Simulation summary

Compound, Symmetry, Case, Method, Total germanium spin population [electrons], Total manganese spin population [electrons]
diamond-cubic Ge, "Fd-3m, No. 227", "substitutional Mn impurity, defect charge -1, spin quantum number S = 2, quasi-Cs symmetry, lattice fixed at experiment", HSE06, -0.48, 4.48